DFT results

- V2W7(10-10) surface in P-3m1, no. 164, 7.6 Å film: PET-MAD-S 1.6 (machine-learned potential) surface energy 3.8 J/m²
- Ta5Mo(100) surface in C2/m, no. 12, 14.7 Å film: r2SCAN+SOC (remark: doubtful: it includes the strain energy of another functional's geometry) surface energy 2.8 J/m²
- ordered PbS0.25Te0.75(100) surface in C2/m, no. 12, 7.3 Å film: PET-OMat-S (machine-learned potential) surface energy 0.5 J/m²
- Ba4SSe3 in R-3m, (11-20) surface, 4.6 Å film: HISS (remark: doubtful: it includes the strain energy of another functional's geometry) surface energy 0.6 J/m²
- Mn3Pt2Ni5 in Pmmm, (110) surface, 6.3 Å film: DFT (LDA) (remark: doubtful: it includes the strain energy of another functional's geometry) surface energy 2.6 J/m²
- SrBe2N2(100) surface in I4/mcm, no. 140, 8.4 Å film: PET-OMat-S (machine-learned potential) surface energy 2.0 J/m²
- MoAlN2 in P3m1, (11-20) surface, 6.0 Å film: DFT-PBEsol surface energy 1.4 J/m²
- BaAu2InBi in I-4m2, (100) surface, 4.7 Å film: DFT-PBEsol surface energy 0.6 J/m²
- Cs2NiPo2(010) surface in Immm, no. 71, 8.4 Å film: r2SCAN+rVV10 (remark: doubtful: it includes the strain energy of another functional's geometry) surface energy 0.4 J/m²
- CaPd2Sn in Pna21, (100) surface, 3.7 Å film: DFT (LDA) (remark: doubtful: it includes the strain energy of another functional's geometry) surface energy 1.3 J/m²
- CrMn2Co(110) surface in P4/mmm, no. 123, 6.0 Å film: optPBE-vdW (remark: doubtful: it includes the strain energy of another functional's geometry) surface energy 2.6 J/m²
- Cs2SeF4Cl2 in I4/m, (101) surface, 11.6 Å film: HISS+SOC (remark: doubtful: it includes the strain energy of another functional's geometry) surface energy 0.1 J/m²
- CaTl2Br4(001) surface in C2/m, no. 12, 15.8 Å film: GAM (remark: doubtful: it includes the strain energy of another functional's geometry) surface energy 0.1 J/m²
- In2BiO5(100) surface in C2/c, no. 15, 10.3 Å film: HSEsol+SOC (remark: doubtful: it includes the strain energy of another functional's geometry) surface energy 1.2 J/m²
- IrIn2BiO8(010) surface in Cmmm, no. 65, 10.4 Å film: DFT-HSE06 (remark: not the ground state) surface energy 0.5 J/m²
- Ba2PrSbO6 in R-3, (10-10) surface, 3.5 Å film: PET-OMat-S+D3(BJ) (machine-learned potential) surface energy 1.1 J/m²
- TaFe(110) surface in Pm-3m, no. 221, 4.3 Å film: EAM (force field) surface energy 2.3 J/m²
- PdAuSb2(10-10) surface in P-3m1, no. 164, 11.1 Å film: r2SCAN+SOC surface energy 0.6 J/m²
- CaAg4ZnGa2(10-10) surface in R-3m, no. 166, 5.1 Å film: PET-OMAD-S (machine-learned potential) surface energy 0.7 J/m²
- BSi2P(110) surface in I-42d, no. 122, 8.8 Å film: DFT (LDA) (remark: doubtful: it includes the strain energy of another functional's geometry) surface energy 1.9 J/m²
- BaPt4Si4(100) surface in I4/m, no. 87, 8.4 Å film: DFT-r2SCAN surface energy 1.3 J/m²
- InTeS(001) surface in Cmcm, no. 63, 14.2 Å film: DFT-PBEsol surface energy 0.2 J/m²
- MgYPdAg(110) surface in F-43m, no. 216, 16.8 Å film: DFT-PBEsol surface energy 1.1 J/m²
- FePtCu2(110) surface in P4mm, no. 99, 3.8 Å film: EAM (force field) surface energy 2.1 J/m²